| compound | case | functional | remark | result |
|---|---|---|---|---|
| Mo(110) with 0.9 Cl per nm² on its terrace | etch step *MoCl3 + *Cl → MoCl4(g) (the Mo is an adatom, and takes Cl from the terrace), 1.12 nm² cell | RPBE//r2SCAN+rVV10 | not checked against measurements; the initial surface has a lower form | E_rxn to the adsorbed product (lowest-energy configuration found) 0.06 eV |
| clean Ru(0001) surface | reaction Hf(NO3)4 → Hf(NO3)4* (between the inhibitors) at a full inhibitor layer of acetylacetone (enol) (bound by Hacac → C5H7O2* + ½ H2; 2.5 per nm²), lateral cell area: 1.57 nm² | optB88-vdW//r2SCAN+rVV10 | not checked against measurements; other bonds change too; the inhibitors move aside, over an unknown barrier | reaction energy with the products still adsorbed, referenced to the separated reactants -3.88 eV |